## U3Ir3Sb4 (uranium iridium antimonide) in I-43d, no. 220
DFT (r2SCAN) results
⟨q_Bader⟩(U): 1.60 e
⟨q_Bader⟩(Ir): -1.40 e
⟨q_Bader⟩(Sb): -0.16 e